* InSeCl [R3m, rhombohedral]: derived from a calculation of effective masses (r2SCAN on HSE06+D3's structure, without spin-orbit coupling) r2SCAN-calculated average conduction-band effective mass parallel to the layers 0.44 m_e
* Na5PS4Br2 [Amm2]: DFT-PBEsol largest e33 over all crystal orientations 0.61 C/m2, hydrostatic piezoelectric strain constant 8.9 pC/N, maximum thickness-extensional electromechanical coupling k_t² 16.0 %, highest piezoelectric coupling k² for thickness-shear vibration 64.6 %, maximum effective transverse piezoelectric coefficient e31,f 1.26 C/m2, maximum energy harvesting figure of merit e31,f²/ε 11.8 GPa